Simulation summary

[the filling of voids (a learned potential's choice of filling)] V5O6 (vanadium oxide) [No. 12], element: Li: lithium atoms accommodated per host formula unit = 1
[r²SCAN] MgAl2GeN4 [No. 31]: mean atomic volume = 11 Å3/atom
[r²SCAN] SrCu2RhN3 (strontium copper rhodium nitride) [No. 6] (remark: the magnetic order is undecided): highest magnetic moment on any atom = 0.10 μ_B, saturation magnetisation μ_0M_s = 0.02 T, Fermi-level spin polarization magnitude = 19 %
[r2SCAN+U+rVV10] Ni3SnO5 (nickel tin oxide) [No. 7]: calculated bandgap = 1.8 eV
[PBEsol+DMFT at 600 K with a fixed double counting, paramagnetic] VCoPd [I4mm]: paramagnetic DMFT band gap = 0.0 eV, DMFT mass enhancement 1/Z = 1.58, DMFT Sommerfeld coefficient C_el/T per formula unit = 10.8 mJ/(mol K²), max. local √⟨m_z²⟩ (DMFT) = 1.91 μ_B, largest dynamically screened local magnetic moment along a single axis in the paramagnetic phase (DMFT) = 0.51 μ_B
[r2SCAN+rVV10] LaMgGaTe4 (lanthanum magnesium gallium telluride) [No. 82]: rigidity modulus = 19 GPa, tensile modulus = 49 GPa
[r²SCAN] ZnMo2O5 (zinc molybdenum oxide) [No. 9]: magnetization M = 0.0 Bohr magnetons per atom
[r²SCAN] SiB5C(111) surface [No. 8] (remark: may be polar): specific surface energy = 2.6 J/m²